crystal  space group  system  theory  remark  result
reaction Al(dmap)(CH3)* → Al(dmap)* + CH3* on Cu(111)  -  dmap: 1-dimethylamino-2-propoxide  rev-vdW-DF2  this method puts whole depositions too far uphill  ΔrE for separately adsorbed species 0.45 eV
gaseous GeCl3(OPh)⁺  -  doublet, cation of: trichloro(phenoxy)germane  ωB97X-D3(BJ)  -  zero-point vibrational energy 2.718 eV
clean Si-Co-Si trilayer-terminated CoSi2(111)  -  surface Co atom (bonded to 7 Si, and to Hf of the adsorbate; 0.5 Å below the adsorbate-free surface's top heavy atom) beside intact adsorbed HfCl4, at a coverage of 0.91/nm²  r2SCAN+rVV10  at best metastable, as a reacted form is lower  distance from Co to its nearest bonded Si neighbour 2.24 angstrom; d_max(Co–Si) 2.44 angstrom; interatomic distance of the Co-Hf bond (substrate to adsorbate) 2.63 angstrom
coherently strained Pd film on bare TiC(100)  -  -  r2SCAN+rVV10  -  film strain from lattice mismatch, own FCC (100) reference (+ = tensile, − = compressive) 11.1 %; biaxial misfit strain relative to bcc (100) at equal atomic volume (tensile positive) -1.1 %
gas-phase reaction SiMe3(StBu) → SiMe3(SH) + Me2C=CH2  -  -  r2SCAN-D4//PBE0-D3(BJ)  not checked against measurements  enthalpy of activation, ΔH‡, at T = 298 K for one step 197.2 kJ/mol
Ru(0001) with 1.0 F per nm² on its terrace  -  etch step *RuF3 + *F → RuF4(g) (the Ru is an adatom, and takes F from the terrace), 1.01 nm² cell  rev-vdW-DF2//r2SCAN+rVV10  not checked against measurements; a higher saddle may lie on the way; the open-shell product is less sure  maximum energy climb along the path through desorption, from any state to a later one 4.49 eV
B solute at the Σ9 (221)[1-10] STGB in fcc Ir  -  segregant areal density 1.13 nm^-2  r2SCAN meta-GGA  this method missed its lab check  lowest segregation energy E_seg,min with respect to the most stable solute site in bulk Ir (negative if bound) -1.74 eV
Mo_2 cluster on the clean α-Al2O3(0001) surface  -  lowest total energy among the structures sampled, no cluster-surface reaction  rev-vdW-DF2  the same calculation in r2SCAN+rVV10 missed its lab check; the flat form isn't level  Eb = [n E_adatom/slab − E_cluster/slab − (n − 1) E_slab]/n 1.84 eV; energy required to detach a single atom from the cluster onto the bare surface as an isolated adatom 3.68 eV; energy per atom relative to the bulk metal 3.34 eV; per-atom atomisation energy of the adsorbed cluster into gas-phase atoms, leaving the clean slab 3.42 eV
HiPr-amd adsorbed on Co/Si-terminated CoSi(100)  -  HiPr-amd: N,N'-diisopropylacetamidine  rev-vdW-DF2  this method missed its lab check on binding energies  free energy of adsorption with harmonic vibrational contributions at 200 °C and 10 Pa -0.34 eV; free energy of adsorption with harmonic vibrational contributions at 300 °C and 10 Pa -0.01 eV; free energy of adsorption with harmonic vibrational contributions at 400 °C and 10 Pa 0.32 eV
reaction dmbd* → CH3C(CH)C(CH2)CH3* + H* on Ru/Si-terminated CsCl-type RuSi(110)  -  dmbd: 2,3-dimethylbutadiene  rev-vdW-DF2  not checked against measurements  ΔrE for separately adsorbed species 0.41 eV
substitutional F on the Se site in freestanding InSe monolayer  -  -  rev-vdW-DF2  -  most stable charge state for EF at midgap 1 e
underdense amorphous InGaZnO4 of density 4.75 g/cm³  -  H atom (of a hydroxyl; nearest O at 0.974 and 2.06 Å; its O has Zn at 1.95 Å (which has 3 O), In at 2.13 Å (4 O)) at an O vacancy holding two H (charge +2; as one H on metal and a hydroxyl; the missing O was bonded to 2 In and 1 Ga; nearest metals Ga at 1.7 Å, In at 2.0 Å, In at 2.3 Å, In at 3.6 Å and Zn at 4.6 Å)  r2SCAN meta-GGA  such values missed their lab check, which had only other elements; a learned potential made the glass  ²H QCC (C_Q) 0.270 MHz; asymmetry parameter of the nuclear quadrupole interaction 0.07
CuAl  C2/m  point defect Cu_Al, 4i Wyckoff site of Al, closest atom Cu at a distance of 2.43 Å, unit cell with β = 125°  RPBE + dilute-defect thermodynamics  not checked against measurements  effective defect formation energy in the stoichiometric compound at low temperature 0.64 eV
free-standing 2H-MoS2 monolayer with Hf at the Mo site  -  -  dielectric-dependent range-separated hybrid r2SCAN  -  most stable charge state for EF at midgap -1 e; upper end of the range of stable charges 1 e; minimum stable defect charge q_min -2 e
YF3(010) surface  -  reaction Y* + F* + C2H6(g) → Y(C2H5)* + HF(g) at a top Y atom (originally bonded to 8 F), surface area of 1.66 nm² per cell  HSE06-D3(BJ)//r2SCAN+rVV10  not checked against measurements  reaction energy of the ligand uptake step 2.77 eV
amorphous hydrogenated silicon carbonitride (a-SiCN:H) containing 39 at.% hydrogen (Si36N22C28H54 model)  -  one CH4 molecule  transition-state theory on PBE0-D3(BJ) on r2SCAN+rVV10 geometries  not checked against measurements; the glass is a bond-switching model; uncertain by an order of magnitude or more; a real film may be far more permeable; in some cells one of the path's saddles is unconfirmed, so the barrier may be too low  lg P at 25 °C (permeability P in mol/(m·s·Pa), dilute permeant, median over 5 cells) -26.9; lg P at 200 °C (permeability P in mol/(m·s·Pa), dilute permeant, median over 5 cells) -22.6; lg P at 400 °C (permeability P in mol/(m·s·Pa), dilute permeant, median over 5 cells) -20.4
amorphous SiO2 with 4.1×10¹⁴ OH/cm²  -  tetraisopropoxohafnium adsorbed on a full inhibitor layer of acetic acid (bound by AcOH + OH* → C2H3O2* + H2O; 3.4 per nm²), less one molecule per cell,, at a gas pressure of 10 Pa, in a 1.45 nm² simulation cell  transition-state theory on HSE06-D3(BJ)//r2SCAN+rVV10  not checked against measurements; one patch of a glass that a learned potential made; the slab has a lower form; with estimated vibrations  log10 of the equilibrium fractional coverage by the intact molecule at 250 °C, ignoring reactions -2.6
monoclinic HfO2  P21/c  point defect Br_O, O site surrounded by 3 Hf atoms averaging 2.08 Å away, m_tot(q = +5) = 0 μB, m_tot(q = +4) = 1 μB  HSE06 hybrid DFT  it has rearranged away from the named sites; one charge is never the lowest (negative U); an unsure charge correction; the host itself traps this carrier about as well  transition level (5+/4+) above Ev 0.31 eV; transition level (5+/4+) below Ec 5.41 eV
ion-pair dissociation of gaseous ScS into Sc⁺ and S⁻ by electron impact  -  -  r2SCAN-D4//ωB97X-D3(BJ)  not checked against measurements; an electronic state is unsure  0 K thermochemical threshold energy 9.33 eV
an O vacancy near the interface of HfO2/SiO2 on Si0.75Ge0.25(001) strained to Si  -  0.1 Å into the amorphous SiO2 from interface 1, the upper (001) face of Si0.75Ge0.25 against SiO2, at a site bonded to 2 Si  HSE06 hybrid DFT  one site in one model  total spin magnetisation in charge state -2 0.00 μB; d_min(Si–Si) across the vacancy, q = -2 4.09 angstrom
4H-SiC  P63mc  Pt on Si's site, 4H polytype, hexagonal (h) Si site, charge +2, no free-carrier scattering, 1e20 defects/cm³  HSE06 (partly with r2SCAN force constants) + T-matrix and Boltzmann transport  the same calculation in r2SCAN missed its lab check on dopants that give free carriers; from a small supercell, whose images affect the defect strongly  average mass-only phonon-defect scattering rate at 2 THz 4.2 ns⁻¹; average mass-only phonon-defect scattering rate at 3 THz 54 ns⁻¹; average mass-only phonon-defect scattering rate at 4 THz 750 ns⁻¹; average mass-only phonon-defect scattering rate at 6 THz 140 ns⁻¹; average mass-only phonon-defect scattering rate at 8 THz 63 ns⁻¹; average mass-only phonon-defect scattering rate at 12 THz 69 ns⁻¹
cubic BAs  F-43m  point defect Ru_i  HSE06 hybrid DFT  a lower state may be missing; this method missed its lab check on levels  ZPL position for electron capture by a center of charge +1 1.40 eV; lattice reorganization energy λ (e⁻ capture, initial q = +1) 0.28 eV; mean phonon energy of the q → q − 1 electron-capture transition with q = +1 32 meV; lower-bound estimate of the Huang–Rhys parameter S for electron trapping in charge state +1 8.9; classical barrier for nonradiative electron capture in the +1 charge state 1.09 eV; emission peak energy for radiative electron capture in charge state +1 1.11 eV
amorphous SiO2 on amorphous InGaZnO4  -  O atom (bonded to 1 H at 1.01 Å, 1 Ga at 1.97 Å and 2 In at 2.17 to 2.42 Å; bonded to the added H; 4.1 Å into the amorphous InGaZnO4 from the interface) at Sn on Ga's site with added H (charge +2; 3.1 Å into the amorphous InGaZnO4 from the interface) in a stack  r2SCAN ΔSCF on HSE06 geometries  atoms' shifts narrowly missed their lab check; one small model of the interface  O 1s BE shift vs. the same atom without the defect 2.29 eV
CH3CHCH2/IrSi(011), Si-terminated, axes b < a < c  -  -  optB88-vdW//rev-vdW-DF2  the same calculation in rev-vdW-DF2 missed its lab check on binding energies  free energy of adsorption with harmonic vibrational contributions at 200 °C and 10 Pa 0.27 eV; free energy of adsorption with harmonic vibrational contributions at 300 °C and 10 Pa 0.55 eV; free energy of adsorption with harmonic vibrational contributions at 400 °C and 10 Pa 0.83 eV
wurtzite GaN  P63mc  In on Ga's site next to a vacancy of N, net spin 0 μB at charge +3 and 1 μB at charge +2  HISS  such values missed their lab check  vertical PL energy, conduction band electron captured by the defect at q = +3 2.60 eV; vertical absorption energy for exciting a valence band electron to the defect at charge +3 1.46 eV
gaseous ZrF3(NMe2)  -  name: (dimethylamido)trifluorozirconium  binary-encounter-Bethe (BEB) theory on Hartree-Fock orbitals with an ωB97M-V threshold  not checked against measurements; Hartree-Fock's electronic state may differ from DFT's  rate coefficient for ionization by electron impact (Maxwell–Boltzmann distribution, k_BT_e = 2 eV) 2.1e-16 m³/s; rate coefficient for ionization by electron impact (Maxwell–Boltzmann distribution, k_BT_e = 3 eV) 1.6e-15 m³/s; rate coefficient for ionization by electron impact (Maxwell–Boltzmann distribution, k_BT_e = 5 eV) 1.1e-14 m³/s; rate coefficient for ionization by electron impact (Maxwell–Boltzmann distribution, k_BT_e = 10 eV) 6.9e-14 m³/s
Cl-covered Ge(001)-2×1  -  reaction GeH4(g) + Cl* → H* + GeH3Cl(g) (exchange with a surface group; the two bonds swap partners) at a surface Sn atom next to Ge, 2.56 nm² cell  ωB97M-V//r2SCAN+rVV10  not checked against measurements  activation barrier from the adsorbed state 1.44 eV; TS energy vs. separated reactants 1.20 eV; reverse reaction barrier relative to the adsorbed product state 1.42 eV; overall barrier height, largest energy difference between any state and a later, higher one, counting desorption 1.44 eV
first intermediate in the aqueous cleavage of the Si-O bond of Si(CH=CH2)(OH)2-OSiH3 (a cluster model of a low-k film or a silane's monolayer) by H3PO4  -  3 further explicit waters, etchant at 1 mol/L, associative path; at this point: adduct  B3LYP-D4/C-PCM  -  interatomic distance r(Si-O) for the bond to the departing group 1.712 angstrom
SiHF3 adsorbed on Mo/Si-terminated tetragonal MoSi2(110)  -  -  detailed balance with unit sticking on optB88-vdW//rev-vdW-DF2  the same calculation in rev-vdW-DF2 missed its lab check on binding energies  lg(k_des/s⁻¹) at T = 200 °C 5.1; lg(k_des/s⁻¹) at T = 300 °C 6.9; lg(k_des/s⁻¹) at T = 400 °C 8.2
amorphous phase of Si2N2O  -  reaction Si-O + HBr → Si-Br + H-O of one molecule with one Si-O bond, one typical bond, r = 1.63 Å, θ(Si–O–Si) = 135°, nearest neighbors of attacked Si: 2 O and 2 N, of leaving O: 2 Si  transition-state theory on r2SCAN+rVV10  not checked against measurements; a learned potential made the glass; the highest of 2 saddles; no tunnelling or back reaction  log10 prefactor (s⁻¹, incl. ZPE term, 900 °C) 13.5
bare TiN(100) surface  -  reaction benzotriazole → C6H5N3* (with its ring open), at a gas pressure of 10 Pa, in a 1.16 nm² simulation cell  transition-state theory on r2SCAN+rVV10  this method missed its lab check on sticking probabilities  Arrhenius activation energy of the surface reaction starting from the adsorbed state at 250 °C 0.24 eV; log10(A / s⁻¹) for the reaction from the adsorbed state at 250 °C 13.2; log k (base 10, k in s⁻¹) for the surface reaction from the adsorbed state at 250 °C 10.9; log10 of the reverse rate constant in s⁻¹ at 250 °C 5.3; log10 of the gross forward rate per site in s⁻¹ at 250 °C, not corrected for the reverse reaction 4.3
HCHO adsorbed on Ni/Si-terminated NiSi(010) (axes b < a < c)  -  -  rev-vdW-DF2  this method missed its lab check  adsorption energy E_ads (negative = bound) -2.37 eV; formation energy relative to CH4(g), H2O(g) and H2(g) -0.03 eV